Calculated properties

At the r2SCAN ΔSCF on r2SCAN+rVV10 geometries level, an F atom (bonded to Ta, and to Al of the surface; one of 3 alike) of intact adsorbed TaF5 on bare, unpassivated (0001) surface of the α polymorph of Al2O3 (surface coverage 0.73 nm⁻²) (remark: not checked against measurements) shows a core-level F 1s binding-energy shift (relative to F bonded to Ta in gaseous TaF5, a mean over 5 such atoms) of -1.72 eV, an initial-state part of the F 1s shift (relative to F bonded to Ta in gaseous TaF5, a mean over 5 such atoms) of -0.86 eV and a final-state (screening) part of the F 1s shift (relative to F bonded to Ta in gaseous TaF5, a mean over 5 such atoms) of -0.86 eV.

At the CCSD(T) with a fixed core hole on r2SCAN+rVV10 geometries level, an F atom (bonded to Cl; F-Cl 1.61 Å) of gaseous chlorine trifluoride (ClF3) (isolated-molecule calculation) shows a core-level F 1s binding-energy shift (relative to F bonded to H in gaseous HF) of 0.60 eV.

According to r2SCAN ΔSCF on r2SCAN+rVV10 geometries, an F atom (bonded to 2 Cu of the surface) of reacted NF3 (split into NO (with O from the slab, with no bond to the surface) and 3 × F (on Cu)) on bare, unpassivated (111) Cu2O (surface coverage 0.81 nm⁻²) (remark: not checked against measurements; another termination may be more stable; the surface is metastable, as it has a lower form; includes a rearrangement of the slab; other products may be lower; less sure, as electrons probably drifted into a level that the hole pulls down) has a core-level F 1s binding-energy shift (relative to F bonded to N in gaseous NF3) of -7.17 eV and a final-state (screening) part of the F 1s shift (relative to F bonded to N in gaseous NF3) of -3.80 eV.

According to RPBE ΔSCF on r2SCAN+rVV10 geometries, an F atom (bonded to Si and Ti of the surface) of reacted SF4 (split into S (on Si and Ti), 3 × F (on Ti) and F (on Si and Ti)) on pristine (001) facet of C54-type TiSi2 (surface coverage 0.64 nm⁻²) (remark: not checked against measurements; the thin slab distorts; the surface is metastable, as it has a lower form; other products may be lower) has a core-level F 1s binding-energy shift (relative to F bonded to S in gaseous SF4, a mean over 4 such atoms, after adding the adsorbate-free surface's work function) of -4.99 eV.

At the r2SCAN ΔSCF level, the Ca_Zr-F_O complex in baddeleyite (zirconium oxide) (charge -1, on the O site with 3 Zr at 2.05 to 2.16 Å, atom: F with 2 Zr at 2.11 to 2.24 Å, 1 Ca at 2.24 Å and 2 O at 2.50 to 2.63 Å, part of the defect) (remark: such values missed their lab check, which had only other elements) shows a core-level F 1s binding-energy shift (relative to F on O's site at charge +1) of -0.72 eV, an initial-state part of the F 1s shift (relative to F on O's site at charge +1) of -0.80 eV and a final-state (screening) part of the F 1s shift (relative to F on O's site at charge +1) of 0.08 eV.

At the PBEsol ΔSCF on r2SCAN+rVV10 geometries level, an F atom (bonded to Ti of the surface) of reacted NF3 (split into F2HN (with H from the slab, with no bond to the surface) and F (on Ti)) on TiN(111), with a full layer of NH in the places of the next N (coverage 1.08 per nm²) (remark: not checked against measurements; an idealized termination; other products may be lower) shows a core-level F 1s binding-energy shift (relative to F bonded to N in gaseous NF3, after adding the adsorbate-free surface's work function) of -7.28 eV.

According to PBEsol ΔSCF on r2SCAN+rVV10 geometries, an F atom (bonded to Nb; F-Nb 1.89 Å; one of 4 alike) of intact adsorbed NbF5 on uncovered (111) face of copper (surface coverage 1.14 nm⁻²) (remark: not checked against measurements) has a core-level F 1s binding-energy shift (relative to F bonded to Nb in gaseous NbF5, a mean over 5 such atoms, after adding the adsorbate-free surface's work function) of -3.40 eV.

At the PBEsol ΔSCF on r2SCAN+rVV10 geometries level, an F atom (bonded to 2 Hf of the surface) of reacted F2 (split into 2 × F (on Hf)) on hydroxylated m-HfO2(-111) with 2.3 terminal OH, 2.3 bridging OH and 2.3 H2O per nm² (surface coverage 0.76 nm⁻²) (remark: not checked against measurements; other products may be lower) shows a core-level F 1s binding-energy shift (relative to F bonded to F in gaseous F2) of -7.61 eV.